Simulation summary

| Compound | Space group | Method | Remark | Excess enthalpy over a mechanical mixture of Fm-3m Rb2NaAlH6 and Fm-3m Cs2NaAlH6 [meV/atom] |
|---|---|---|---|---|
| CsRbNaAlH6 | No. 216 | HSE06 hybrid DFT | doubtful: it includes the strain energy of another functional's geometry | 3.455 |